DFT results

Within PBE, a two-dimensional crystal of TiSnS4 (biaxially strained in plane by +4.8%) is found to have a strain energy per atom of 39.54 meV per atom and a mean in-plane stress (σxx + σyy)/2 (negative in compression) of 3.217 N/m.
Within SevenNet-0 (machine-learned potential), B-niobium(V) oxide in C2/c (uniaxial strain ∥ [100]: -1.5%, transverse dimensions constant) is found to have a strain energy per atom of 2.035 meV per atom and a uniaxial stress (+ tensile, − compressive) of -3.402 GPa.
PtAu in P4/mmm ((110) biaxial strain, ε = +0.5%) was studied in EAM (force field), where its strain energy per atom equals 0.894 meV per atom and its average in-plane stress (σxx + σyy)/2 (tensile > 0) equals 0.705 GPa.
Within LDA, YSc4N5 in C2/m ((001) biaxial strain, ε = +2%) is found to have a strain energy per atom of 13.30 meV per atom and an average in-plane stress (σxx + σyy)/2 (tensile > 0) of 8.762 GPa.
Within Stillinger-Weber (force field), ordered Cd0.5Zn0.5S0.75Se0.25 in P3m1 ((0001) biaxial strain, ε = -1.5%) is found to have a strain energy per atom of 4.589 meV per atom and an average in-plane stress (σxx + σyy)/2 (tensile > 0) of -2.176 GPa.
Ba2ZnWO6 in Fm-3m (+1.2% uniaxial strain along [110]) was studied in PBEsol, where its strain energy per atom equals 0.899 meV per atom and its uniaxial stress (+ tensile, − compressive) equals 1.966 GPa.
Within LDA, magnesium silicon nitride in R3m ((0001) biaxial strain, ε = +1.5%) is found to have a strain energy per atom of 5.816 meV per atom and an average in-plane stress (σxx + σyy)/2 (tensile > 0) of 5.858 GPa.
Within Stillinger-Weber (force field), Cd3Zn5S5Se3 in Cm (+1.6% uniaxial strain along [010], other dimensions held) is found to have a strain energy per atom of 2.183 meV per atom and a uniaxial stress (+ tensile, − compressive) of 1.940 GPa.
Y2OTe2 in P-6m2 (under uniaxial strain of -2% in the [0001] direction) was studied in SevenNet-0+D3(BJ) (machine-learned potential), where its strain energy per atom equals 4.667 meV per atom and its uniaxial stress (+ tensile, − compressive) equals -2.834 GPa.
Within WC, Al2AsSb in P3m1 (-2% biaxial strain in the (0001) plane) is found to have a strain energy per atom of 9.041 meV per atom and an average in-plane stress (σxx + σyy)/2 (tensile > 0) of -2.857 GPa.
TaNbC2 in Cm (-1.5% uniaxial strain along [100]) was studied in PET-MAD-S 1.6 (machine-learned potential), where its strain energy per atom equals 1.848 meV per atom and its uniaxial stress (+ tensile, − compressive) equals -3.532 GPa.
Within PBE, a two-dimensional crystal of HfSSe (biaxially strained in plane by +2.4%) is found to have a strain energy per atom of 12.20 meV per atom and a mean in-plane stress (σxx + σyy)/2 (negative in compression) of 1.962 N/m.
ordered Hf0.5Ti0.5O2 in C2 ((001) biaxial strain, ε = -1%) was studied in PET-OMat-S (machine-learned potential), where its strain energy per atom equals 1.679 meV per atom and its average in-plane stress (σxx + σyy)/2 (tensile > 0) equals -2.100 GPa.
Within WC, awaruite (FeNi3) (under uniaxial strain of +0.5% in the [001] direction) (remark: doubtful: it includes the strain energy of another functional's geometry) is found to have a strain energy per atom of 0.100 meV per atom.
Within LDA, Cu2PbO2 in C2/c ((010) biaxial strain, ε = -0.75%) is found to have a strain energy per atom of 0.462 meV per atom and an average in-plane stress (σxx + σyy)/2 (tensile > 0) of -0.706 GPa.
Within PBE, TiCoSi in P-62m (-2.4% biaxial strain in the (11-20) plane) (remark: doubtful) is found to have a strain energy per atom of 17.19 meV per atom.